Computed values

Formula & Symmetry & Functional & Remark & Average distance from Fe to its 4 nearest neighbors [Å] \\
\hline
CrFeO6Sr4 & C2/m & DFT (r2SCAN) & not the ground state; doubtful: the run may have ended in a false, metastable or unconverged electronic or spin state & 1.902 \\